Computed values

GGA-PBEsol predicts that substitutional As on the P site (AsP) in Al5PSb4 in Cm (on 1 of 5 sublattice sites) has a substitution energy of 0.1 eV.
TM gives substitutional In on the Zn site (InZn) (next to 4 Te) in HgZnSeTe in P-4m2 (on 1 of 8 sublattice sites) (remark: doubtful: it includes the strain energy of another functional's geometry) a substitution energy of 0.8 eV.
PET-OMat-S (machine-learned potential) gives substitutional Ca on the Mg site (CaMg) in MgNiIn5 in P4/mmm (on 1 of 4 sublattice sites) a substitution energy of -1.3 eV.
r2SCAN-L predicts that substitutional W on the Nb site (WNb) in 2H-NbS2 (on 1 of 8 sublattice sites) (remark: doubtful: it includes the strain energy of another functional's geometry) has a substitution energy of 0.9 eV.